First-principles data

formula & symmetry & case & theory & remark & lowest zone-centre optic mode frequency (negative when imaginary) [cm^-1] \\
\hline
YAl$_3$N$_4$ & Cmmm & under biaxial strain of +3% in the (001) plane & DFT (PBE) & doubtful & -67.91 \\